Compound, System, Theory, Remark, Isotropic part of the nitrogen-14 hyperfine tensor [MHz], Nitrogen-14 anisotropic hyperfine parameter (A∥ − a)/2 [MHz], e²Qq/h (¹⁴N) [MHz], Voronoi spin population of the atom [electrons]
β-Si3N4, "Zn on the Si site, charge -1, spin 1/2, about Cs symmetry, nucleus: N with 3 Si at 1.72 to 1.74 Å, 2.77 Å from the atom with the most spin, mean of 2 alike", DD-PBE0 on HSE06 geometries, -, 1.02, 1.23, -2.33, 0.018
GaN, "vacancy on the Ga sublattice complexed with O on the N site, charge +1, spin 3/2, about Cs symmetry, nucleus: N with 4 Ga at 1.94 to 1.96 Å, 2.98 Å from the atom with the most spin, mean of 2 alike", PBEsol on HSE06 geometries, a state with opposed spins is lower; the ground state is unsure, 1.31, 1.11, 0.23, 0.067